At the DFT-PBEsol level, the band of the bend of OH bonded to two Al (the highest in wavenumber of 5 such; one mode per cell) at the reacting site after the step O-H* + MoCl5 → O-MoCl4* + HCl on hydroxyl-terminated α-Al₂O₃(0001) (15.3 μ-OH/nm²) (1.4 nm² cell) (remark: not checked against measurements; the product may have lower forms) shows an infrared intensity per cell for polarization perpendicular to the surface of 1.0 km/mol.
At the PBE0-D3(BJ)//ωB97X-D3(BJ) level, the gas-phase addition of CH₃OH to VOCl₃ to form V(CH₃O)(OH)Cl₃ (remark: not checked against measurements) shows a ΔH of reaction at 298 K of 38.5 kJ/mol.
At the transition-state theory on rev-vdW-DF2//r2SCAN+rVV10 level, the reaction Ga(CH3)3(g) + H* → Ga(CH3)2* + CH4(g) (exchange with a surface group; the two bonds swap partners) at a surface Si atom on Si(001)-(2×1):H (2.36 nm² cell) (remark: not checked against measurements) shows a log10(r/s⁻¹) per free site from the gas at 1 Torr and 400 °C of -3.7, a log10(r/s⁻¹) per free site from the gas at 1 Torr and 600 °C of -2.6, a log10(r/s⁻¹) per free site from the gas at 1 Torr and 800 °C of -1.8, a log10(r/s⁻¹) per free site from the gas at 1 Torr and 1000 °C of -1.3, a base-10 logarithm of the forward reaction rate constant (s⁻¹) from the adsorbed complex at 400 °C of 4.5 and a base-10 logarithm of the forward reaction rate constant (s⁻¹) from the adsorbed complex at 600 °C of 6.2.
At the DD-RSH-CAM level, Mn replacing Si in sinoite (Si₂ON₂) (remark: this charge state isn't settled) shows a nearest-neighbor Mn-O distance (charge state +3) of 1.74 Å, a Mn dopant offset from the lattice site at q = +3 of 0.31 Å, a nearest-neighbor Mn-O distance (charge state +1) of 1.67 Å, a Mn dopant offset from the lattice site at q = +1 of 0.06 Å, a nearest-neighbor Mn-O distance (charge state 0) of 1.77 Å and a Mn dopant offset from the lattice site at q = 0 of 0.13 Å.
At the HSE06-D3(BJ) on r2SCAN+rVV10 geometries level, a 5-layer stack of WSe2 in AbA BcB CaC AcA BaB stacking (sites lettered from the bottom, anions in capitals) (remark: not checked against measurements) shows an electrostatic potential step Δφ across the slab (vacuum above minus below) of -46.1 mV and an out-of-plane 2D polarisation (positive upwards) of -0.408 pC/m.
At the transition-state theory on ωB97M-V//r2SCAN+rVV10 level, the reaction O-[C3H9Si]* + Hf(NMe2)4 → O-Hf(NMe2)3* + [C3H9Si]NMe2 (Hf(NMe2)4 = tetrakis(dimethylamido)hafnium) at a full inhibitor layer of (dimethylamino)trimethylsilane (bound by SiMe3(NMe2) + H* → SiC3H9* + C2H7N; 0.7 per nm²) on methylated a-SiO₂ slab modeling SiOCH, bearing 2.8 Si-CH₃ groups and 1.4 OH groups per nm² (1.45 nm² cell, gas at 10 Pa) (remark: not checked against measurements; an unconfirmed saddle; one patch of a glass that a learned potential made; the slab may have a lower form; with estimated vibrations) shows a lg(r_net / s⁻¹) per site, competing pathways excluded, T = 150 °C of -10.9, a lg(r_net / s⁻¹) per site, competing pathways excluded, T = 250 °C of -9.9 and a lg(r_net / s⁻¹) per site, competing pathways excluded, T = 350 °C of -9.1.
According to hybrid DFT (HSE06), the Cu interstitial in BN (space group F-43m, #216) (charge -1) (remark: from a small supercell, whose images affect the defect strongly) has a distance between Cu and its 4th closest N neighbour of 1.94 Å and a k_stretch(Cu–N) for the 4th nearest N of 7.6 eV/Å².
At the r2SCAN with HSE06 band edges level, the Mg interstitial in rutile (TiO₂) (remark: a lower state may be missing; a further charge may be stable) shows an upper limit of the stable charge-state range of 2 e and a lowest charge state that is stable of 0.00 e.
At the B3LYP-D4/C-PCM level, the first transition state in the aqueous cleavage of the Si-C bond of SiF3-CH2CH2SiH3 (a cluster model of SiC or SiCO) by water (3 further explicit waters, in pure water, associative path; at this point: Si-O forms and 2 H transfers) shows a silicon–carbon separation along the bond to the leaving group of 1.877 Å, an imaginary frequency magnitude of 483 cm^-1, a Si-O distance (forming bond) of 1.805 Å and an attack angle relative to the bond to the leaving group of 92 deg.
At the DFT (r2SCAN) level, the O interstitial paired with O replacing C in 4H-SiC (4H polytype, charge +2, on the C site with 4 Si at 1.88 to 1.90 Å) (remark: such values missed their lab check; the frozen core may make Si's shifts 10 to 20% too large) shows an initial-state ΔBE(Si 2p) vs. defect-free crystal (single atom at r = 1.3 Å from defect center) of 1.85 eV, an initial-state ΔBE(Si 2p) vs. defect-free crystal (single atom at r = 2.2 Å from defect center) of 1.85 eV, a Si 2p binding-energy shift from the defect-free crystal in the initial-state approximation (average of 2 atoms 2.5 Å from the defect center) of 1.58 eV, an initial-state ΔBE(Si 2p) vs. defect-free crystal (single atom at r = 3.2 Å from defect center) of 0.49 eV and an initial-state ΔBE(Si 2p) vs. defect-free crystal (single atom at r = 3.3 Å from defect center) of 0.50 eV.
According to r2SCAN+rVV10, the band of the scissor of NH2 bonded to Si (3 modes per cell) at the reacting site after the step N-H* + Hf(NMe2)4 → N-Hf(NMe2)3* + HNMe2 on β-Si3N4(0001) with 6.0 NH2 and 6.0 NH per nm² (1.5 nm² cell) (remark: such values missed their lab check in r2SCAN+rVV10; the product may have lower forms) has an intensity-weighted ⟨ν̃_harm⟩ of 1546 cm^-1 and a ν̃_harm with H replaced by ²H of 1151 cm^-1.
At the ωB97M-V//ωB97X-D3(BJ) level, gaseous SiF3(NH3)⁻ (in loosely held pieces, anion of: amminetrifluorosilicon) shows a ground-state multiplicity of 1.
According to ωB97M-V//ωB97X-D3(BJ), the gas-phase ion-pair formation e⁻ + FeOBr2 → FeOBr⁺ + Br⁻ + e⁻ (remark: not checked against measurements) has a thermodynamic threshold energy at 0 K of 8.59 eV.
According to LAK on r2SCAN geometries, an O atom (bonded to 2 In, 1 Ga and 1 Zn; 3.69 Å from the defect) at an O vacancy (charge +2; the missing O was bonded to 3 In; nearest metals In at 1.9 Å, In at 2.3 Å, In at 2.3 Å, Ga at 3.0 Å and Ga at 3.5 Å) in amorphous phase of InGaZnO₄ (3 K/ps quench) (remark: such values missed their lab check; a learned potential made the glass) has a ¹⁷O quadrupole coupling C_Q (eQV_zz/h) of 2.13 MHz.
At the LAK level, NiAs-type BiNi (remark: not checked against measurements) shows a resistivity–mean free path product for transport along a, constant-λ approximation of 8.77 ×10⁻¹⁶ Ω m², a resistivity–mean free path product for transport along c, constant-λ approximation of 10.3 ×10⁻¹⁶ Ω m² and a directionally averaged resistivity–mean free path product, constant-λ approximation of 9.22 ×10⁻¹⁶ Ω m².
At the RPBE level, the fcc Rh(111) / Al-terminated θ-CuAl2(110) junction (listed from the bottom up, matched at 3:1 surface cells, strained by up to 2.6%, close-packed rows parallel) (remark: the same calculation in r2SCAN missed its lab check; an idealized interface) shows a work of adhesion between the lower Rh and the upper CuAl₂ of 3.09 J m-2.
According to ωB97M-V/C-PCM//B3LYP-D4, aqueous-phase scission of the germanium–silicon bond in GeH(OH)₂-SiH₃ (a molecular model for SiGe) by HF (3 further explicit waters, etchant at 1 mol/L, an alternative to the lowest path found, associative path) (remark: this method missed its lab check; ωB97M-V's barriers for Ge and SiGe are far above those from measured etch rates) has a Gibbs free energy barrier at 25 °C (largest rise from the reactants or any preceding minimum) of 173.5 kJ/mol.
At the CCSD(T)//PBE0-D3(BJ) level, the gas-phase reaction TiF(NMe2)3 → TiF(NMe2)2 + NMe2 (remark: not checked against measurements) shows a reaction enthalpy for bond cleavage at 298 K of 342.9 kJ/mol.
According to r2SCAN ΔSCF, the metal atom (of those within 4 Å) whose 1s level changes most at interstitial H (charge +1) in amorphous In-Ga-Zn-O (In:Ga:Zn = 5:1:3) (remark: not checked against measurements; a learned potential made the glass; some sites aren't minima in HSE06; some sites include a lasting rearrangement of the glass) has a 1-sigma scatter of the Zn 2p core-electron binding energy shift (ΔCEBE) across 6 sites where the atom concerned is zinc of 0.17 eV.
At the r2SCAN+rVV10//rev-vdW-DF2 level, the elementary step *Zn(C₂H₅) + *H → *Zn + *C₂H₆ over Ir(111) (remark: the same calculation in rev-vdW-DF2 missed its lab check) shows an E_act vs. separately adsorbed reactants of 1.03 eV.
At the LAK on r2SCAN geometries level, a Zn atom (bonded to 4 O and 1 H; to 4 O without the defect; 1.65 Å from the defect) at interstitial H (charge -1; as H on metal; nearest metals Zn at 1.6 Å, Zn at 1.7 Å, In at 2.9 Å, In at 3.1 Å and Zn at 3.3 Å) in amorphous In-Ga-Zn oxide (In:Ga:Zn = 2:1:3) (remark: such values missed their lab check; a learned potential made the glass; usually not the lowest form at this charge) shows a ⁶⁷Zn NMR quadrupolar coupling parameter C_Q of 15.4 MHz.
At the r2SCAN+rVV10 level, the reaction [C6H6N]* + Hf(NMe2)4 → NMe2* + [C6H6N]Hf(NMe2)3 (Hf(NMe2)4 = tetrakis(dimethylamido)hafnium) at a full inhibitor layer of aniline (bound by aniline → C6H6N* + ½ H2; 4.3 per nm²), less one molecule per cell, on pristine NiAl(110) (0.92 nm² cell) (remark: not checked against measurements; crowded by its periodic images; from a constrained structure, not a true saddle) shows an E_TS − E_IS, with the adsorbed state as initial state (IS) of 2.11 eV.
According to ωB97X-D3(BJ), gaseous Al(SiMe3)Cl (name: chloro(trimethylsilyl)aluminium) has a ZPVE of 3.087 eV.
At the B3LYP-D4/C-PCM with no outer waters level, [In(C₂H₄N₄)(H₂O)₅]³⁺(aq) (octahedral, singlet, ligand bound by 1 ring N, protonated at ring N; ligand, in any protonation state: 3-amino-1,2,4-triazole) shows a highest ν_harm of 3795 cm^-1.
According to DFT-PBEsol, O at the Σ19 (116)[1-10] STGB in bcc Mo (one solute atom per 0.61 nm²) (remark: the same calculation in r2SCAN missed its lab check) has a solute binding energy at the most stable site relative to an interstitial site in bulk Mo, negative if bound of -2.64 eV.
At the ωB97M-V//ωB97X-D3(BJ) level, gaseous SnMe3Et (name: ethyltrimethyltin) shows a ΔE for cation relaxation from the neutral equilibrium structure of -1.01 eV.
At the DFT (r2SCAN) level, the C11b WSi₂ (1 0 11)[010] symmetric tilt grain boundary shows a radius of the largest sphere that contains no nucleus of 2.12 Å.
According to r2SCAN+rVV10//rev-vdW-DF2, an adlayer of CHC on Ru(10-11) (0.93 nm² cell) (remark: a forced packing, past saturation) has an average formation energy per adsorbate with respect to CH₄ and H₂ gases, 10.8 adsorbates/nm² of 3.07 eV.
According to ωB97M-V//ωB97X-D3(BJ), the gas-phase dissociation ScCl2(OEt)⁺ → ScCl(OEt) + Cl⁺ (remark: not checked against measurements) has a 0 K dissociation energy of 8.38 eV.
According to r2SCAN+rVV10, layered hexagonal Al₀.₇₅Sc₀.₂₅N (layers constrained to be planar) co-doped with 2.08% Zn on the cation sublattice and 2.08% O on the anion sublattice (stress-free, one quasi-random Al35Sc12ZnN47O cell) has a volume per cation of 21.25 Å^3 and an axial ratio of 1.254.
According to r2SCAN+rVV10, Cu_2 on O-terminated TiN(111), O filling every site of the next N layer (lowest heaped or upright form) (remark: an idealized termination) has a min. d(Cu–Cu), intracluster of 2.19 Å, a distance to the nearest surface O atom of 1.86 Å, a cluster net charge from Bader analysis of 0.34 e, a μ_spin(cluster), Hirshfeld of 0.3 μ_B and an E_adh, frozen free-cluster reference (positive = bound) of 1.38 eV.
At the PBE0-D3(BJ)//ωB97X-D3(BJ) level, the gas-phase dissociative ionization e⁻ + AsH2(NHtBu) → AsH2 + NHtBu⁺ (rearranged) + 2 e⁻ (remark: not checked against measurements) shows a thermodynamic threshold energy at 0 K of 7.38 eV.